Simulation summary

Task: estimate the DFT-r2SCAN result for monoclinic Ce2PuHf3N6 (C2/m, no. 12).
Answer: states at Fermi level with spin-orbit coupling 0.65 per eV per atom

Q: What does DFT-r2SCAN give for orthorhombic Li5BiS4 (Immm, no. 71)?
A: The mean Bader charge (Li) is 0.89 e, the mean Bader charge (Bi) is 1.34 e and the mean Bader charge (S) is -1.45 e.